Within r2SCAN+U, Ba3Co2RuO9 [Cm] is found to have a Ba RMS displacement per axis at 298 K of 0.085 Å, a Co RMS displacement per axis at 298 K of 0.061 Å, a Ru RMS displacement per axis at 298 K of 0.059 Å and an O RMS displacement per axis at 298 K of 0.087 Å.